DFT results

GGA-PBE predicts that monoclinic HfO2(001) (13.2 Å slab) has an average nearest-neighbor distance ⟨dNN⟩ of 2.029 Å, a slab thickness d between the centres of the outermost atoms of 12.70 Å and a shortest interatomic contact of 1.972 Å.
GGA-PBE predicts that TaTiSi2(100) in Cmmm, orthorhombic (7.1 Å slab) has an average nearest-neighbor distance ⟨dNN⟩ of 2.587 Å, a slab thickness d between the centres of the outermost atoms of 5.463 Å and a shortest interatomic contact of 2.535 Å.
GGA-PBEsol predicts that chalcopyrite ZnSnSb2(110) (8.9 Å slab) has an average nearest-neighbor distance ⟨dNN⟩ of 2.669 Å, a slab thickness d between the centres of the outermost atoms of 7.278 Å and a shortest interatomic contact of 2.600 Å.
GGA-PBEsol predicts that Hf3C2N(001) in I4/mmm, tetragonal (20.6 Å slab) has an average nearest-neighbor distance ⟨dNN⟩ of 2.242 Å, a slab thickness d between the centres of the outermost atoms of 18.26 Å and a shortest interatomic contact of 2.147 Å.
GGA-PBEsol predicts that TaSiC2(10-10) in P63mc, hexagonal (5.5 Å slab) has an average nearest-neighbor distance ⟨dNN⟩ of 1.915 Å, a slab thickness d between the centres of the outermost atoms of 3.921 Å and a shortest interatomic contact of 1.834 Å.
GGA-PBEsol gives the (100) surface of GaAl6 in C2/m (14.1 Å film) an average nearest-neighbor distance ⟨dNN⟩ of 2.786 Å, a slab thickness d between the centres of the outermost atoms of 13.23 Å and a shortest interatomic contact of 2.752 Å.
GGA-PBEsol gives WMo2(001) in Cmcm, orthorhombic (8.9 Å slab) an average nearest-neighbor distance ⟨dNN⟩ of 2.653 Å, a slab thickness d between the centres of the outermost atoms of 6.526 Å and a shortest interatomic contact of 2.650 Å.
GGA-PBE gives a (11-20) film of PdAu (≈7-Å-thick layer, film plane {110} in the underlying cubic frame, outermost Pd exchanged for Ag) an average nearest-neighbor distance ⟨dNN⟩ of 2.835 Å, a z_max − z_min of the atomic positions of 5.812 Å and a minimum distance d_min from a substitution site to any atom in the rest of the slab of 2.834 Å.
GGA-PBE gives a (010) film of WGeSi (thickness ≈ 8 Å, indexed as {001} in the underlying tetragonal cell, Pt substituted for the outermost Ge) an average nearest-neighbor distance ⟨dNN⟩ of 2.634 Å, a z_max − z_min of the atomic positions of 7.065 Å and a minimum distance d_min from a substitution site to any atom in the rest of the slab of 2.777 Å.
r²SCAN gives CaCd2P2(11-20) in P-3m1, trigonal (4.3 Å slab) an average nearest-neighbor distance ⟨dNN⟩ of 2.626 Å, a slab thickness d between the centres of the outermost atoms of 2.304 Å and a shortest interatomic contact of 2.567 Å.
GGA-PBEsol gives Ba2Ag2PBi(11-20) in P-6m2, hexagonal (7.1 Å slab) an average nearest-neighbor distance ⟨dNN⟩ of 2.820 Å, a slab thickness d between the centres of the outermost atoms of 5.407 Å and a shortest interatomic contact of 2.480 Å.
PBE+D3(BJ) gives a sheet of BiSb3Se2Te4 in Pm (2 layers) an average nearest-neighbor distance ⟨dNN⟩ of 2.978 Å, a z_max − z_min of the atomic positions of 17.01 Å and a mean layer spacing of 9.879 Å.
GGA-PBEsol predicts that the (100) surface of murashkoite (FeP) (10.2 Å slab) (remark: not the ground state) has an average nearest-neighbor distance ⟨dNN⟩ of 2.199 Å, a slab thickness d between the centres of the outermost atoms of 9.491 Å and a shortest interatomic contact of 2.174 Å.
GGA-PBEsol predicts that LuNi4As2(001) in P42/mnm, tetragonal (3.7 Å slab) has an average nearest-neighbor distance ⟨dNN⟩ of 2.342 Å, a slab thickness d between the centres of the outermost atoms of 2.544 Å and a shortest interatomic contact of 2.286 Å.
GGA-PBEsol predicts that the (111) surface of strontiofluorite (SrF2) (10.0 Å slab) has an average nearest-neighbor distance ⟨dNN⟩ of 2.482 Å, a slab thickness d between the centres of the outermost atoms of 8.272 Å and a shortest interatomic contact of 2.479 Å.
r²SCAN gives Hg2ZnTeS2(100) in Imm2, orthorhombic (8.6 Å slab) an average nearest-neighbor distance ⟨dNN⟩ of 2.409 Å, a slab thickness d between the centres of the outermost atoms of 7.136 Å and a shortest interatomic contact of 2.261 Å.
GGA-PBE gives CoNi2Si6(11-20) in P-3m1, trigonal (7.6 Å slab) an average nearest-neighbor distance ⟨dNN⟩ of 2.323 Å, a slab thickness d between the centres of the outermost atoms of 5.828 Å and a shortest interatomic contact of 2.290 Å.
r²SCAN predicts that orthorhombic BaGeO3(001) (6.4 Å slab) has an average nearest-neighbor distance ⟨dNN⟩ of 1.931 Å, a slab thickness d between the centres of the outermost atoms of 4.329 Å and a shortest interatomic contact of 1.711 Å.
GGA-PBE predicts that LiFeAs(100) in P4/nmm, tetragonal (7.6 Å slab) has an average nearest-neighbor distance ⟨dNN⟩ of 2.422 Å, a slab thickness d between the centres of the outermost atoms of 5.884 Å and a shortest interatomic contact of 2.322 Å.
GGA-PBE gives epsilon-Hf3N2(11-20) (9.7 Å slab) an average nearest-neighbor distance ⟨dNN⟩ of 2.177 Å, a slab thickness d between the centres of the outermost atoms of 8.011 Å and a shortest interatomic contact of 2.048 Å.
GGA-PBEsol gives PdSeS(100) in Pca21, orthorhombic (8.7 Å slab) an average nearest-neighbor distance ⟨dNN⟩ of 2.271 Å, a slab thickness d between the centres of the outermost atoms of 7.454 Å and a shortest interatomic contact of 2.203 Å.
GGA-PBE predicts that Ti4CrFe2Ni(11-20) in R3m, rhombohedral (10.6 Å slab) (remark: doubtful) has an average nearest-neighbor distance ⟨dNN⟩ of 2.493 Å, a slab thickness d between the centres of the outermost atoms of 8.514 Å and a shortest interatomic contact of 2.368 Å.
GGA-PBE gives the (10-10) surface of ZrAlN2 in P-3m1 (10.4 Å film) an average nearest-neighbor distance ⟨dNN⟩ of 2.061 Å, a slab thickness d between the centres of the outermost atoms of 9.175 Å and a shortest interatomic contact of 1.981 Å.
GGA-PBE gives Ni2Cu3(10-11) in R-3m, rhombohedral (6.5 Å slab) an average nearest-neighbor distance ⟨dNN⟩ of 2.452 Å, a slab thickness d between the centres of the outermost atoms of 5.657 Å and a shortest interatomic contact of 2.394 Å.